{"compound": "a-InGaZnO4", "system": "O atom (bonded to 1 In, 1 Ga and 2 Zn; 2.61 Å from the defect) at an O vacancy holding one H (charge -1; as H on metal; the missing O was bonded to 1 In, 2 Ga and 1 Zn; nearest metals Ga at 2.0 Å, Zn at 2.0 Å, Ga at 2.2 Å, In at 2.4 Å and Zn at 3.3 Å)", "method": "HSE06 on r2SCAN geometries", "remark": "such values missed their lab check; a learned potential made the glass; it may ionize in a larger cell; metals trap two of the electrons, and in HSE06 such forms are almost never as stable as charge +1", "C_Q(¹⁷O) [MHz]": 3.92}